At the r2SCAN ΔSCF on r2SCAN+rVV10 geometries level, a C atom (in C9H24HfN3; bonded to 2 H, N and C; one of 3 alike) of the adsorbed product of the step O-H* + Hf(NEtMe)4 → O-Hf(NEtMe)3* + HNEtMe on chlorinated α-Al2O3(0001), with 5.1 terminal Cl and 5.1 bridging OH per nm² (coverage 0.73 per nm²) (remark: its lab check passed, but had no case like this; the product may have lower forms) shows a binding energy E_b of the carbon 1s level with respect to the vacuum level of the surface without adsorbates (calibrated to one measured line) of 292.30 eV.
According to PBEsol ΔSCF on r2SCAN+rVV10 geometries, an N atom (in C7H11NZr; bonded to 2 C and Zr, and to Hf of the surface) of the adsorbed product of the step O-H* + O-Zr(C5H5)(NMe2)2* → (O)2Zr(C5H5)(NMe2)* + HNMe2 (earlier: ZrCp(NMe2)3 binds at O-H and loses NMe2 as HNMe2) on hydroxyl-covered monoclinic HfO2(-111) with OH densities of 2.3 nm⁻² (terminal) and 2.3 nm⁻² (bridging) (adsorption density 0.76 nm⁻²) (remark: not checked against measurements; the product may have lower forms) has a N 1s core-level shift (CLS) vs. gas-phase CpZr(NMe2)3 N bonded to 2 C and Zr, mean of 3 alike atoms of 0.19 eV.